## aluminum nitride, Si–S defect pair (Si_Al–S_N), charge +1, spin 1/2, about Cs symmetry, nucleus: N with 1 Si at 1.78 Å and 3 Al at 1.93 Å, 1.78 Å from the atom with the most spin
HSE06 results
isotropic ¹⁴N hyperfine coupling a: 27.5 MHz
axial ¹⁴N hyperfine coupling b (A∥ = a + 2b): 1.93 MHz
quadrupole coupling eQVzz/h of ¹⁴N: 1.01 MHz
field-gradient asymmetry η: 0.50
net spin on the atom (in its Voronoi cell): 0.050 electrons
net s spin on the atom (in its PAW sphere): 0.009 electrons